LaGe2NbO8 (I-4, no. 82), substitutional Sr on the La site (Sr_La), 1 in every 4 substituted by r²SCAN+rVV10 => calculated maximum gap around the Fermi energy 3.068 eV, calculated E_LUMO − E_HOMO 0.000 eV
Ag3VSe4 (silver vanadium selenide) (P-43m, no. 215), neutral native Se interstitial (Se_i), 32-atom supercell by DD-PBE0 => calculated maximum gap around the Fermi energy 1.239 eV, calculated E_LUMO − E_HOMO 1.239 eV
LiNiSO4F (P-1, no. 2), substitutional Mn on the Li site (Mn_Li), 1 in every 4 substituted by PBEsol+U (remark: doubtful: the moment doesn't fit the electron count, so bands are partly filled on this k-mesh) => calculated maximum gap around the Fermi energy 3.326 eV, calculated E_LUMO − E_HOMO 0.000 eV
Mg2Zn2STe3 (Pm), neutral Zn vacancy (site 2 of 2), 32-atom cell by DD-PBE0 (remark: doubtful: a hybrid seldom loses a moment, so this one has probably kept a false state from its start) => calculated maximum gap around the Fermi energy 2.111 eV, cell spin magnetic moment 0.000 μB, largest single-site spin moment (m_max) 0.000 μB
CaH2O2 (P21/c), neutral O vacancy (4-fold site), 40-atom cell by Hartree-Fock => calculated maximum gap around the Fermi energy 13.23 eV, calculated E_LUMO − E_HOMO 13.23 eV
laurionite-type BaHOCl, neutral native H interstitial (H_i), 32-atom supercell by HSE06 hybrid DFT => calculated maximum gap around the Fermi energy 5.441 eV, calculated E_LUMO − E_HOMO 0.774 eV, cell spin magnetic moment 1 μB, largest single-site spin moment (m_max) 0.065 μB
U3Pd3Sb4 (I-43d) by HISS => calculated maximum gap around the Fermi energy 1.173 eV, calculated E_LUMO − E_HOMO 1.173 eV, largest single-site spin moment (m_max) 1.970 μB
Mg4STe3 (Pmm2, no. 25), substitutional Cl on the S site (Cl_S), 1 in every 4 substituted by DFT-LDA => calculated maximum gap around the Fermi energy 1.527 eV, calculated E_LUMO − E_HOMO 0.000 eV
Fr2Na3I5 (francium sodium iodide) (C2/m, no. 12), substitutional Mg on the Na site (Mg_Na) (6-fold site), 1 in every 9 substituted by PBE0 => calculated maximum gap around the Fermi energy 2.870 eV, calculated E_LUMO − E_HOMO 1.582 eV, cell spin magnetic moment 1 μB
CdIn2O4 (cadmium indium oxide) (I4_1/amd, no. 141) by AM05 => calculated maximum gap around the Fermi energy 1.055 eV, calculated E_LUMO − E_HOMO 1.055 eV
Al2B4N5As (Cm, no. 8), substitutional Ga on the Al site (Ga_Al) (site 1 of 2), 1 in every 8 substituted by HSEsol => calculated maximum gap around the Fermi energy 0.547 eV, calculated E_LUMO − E_HOMO 0.547 eV
Pb4S2SeTe (Pmm2, no. 25), substitutional I on the Te site (I_Te), 1 in every 4 substituted by HSE06 hybrid DFT => calculated maximum gap around the Fermi energy 0.703 eV, calculated E_LUMO − E_HOMO 0.000 eV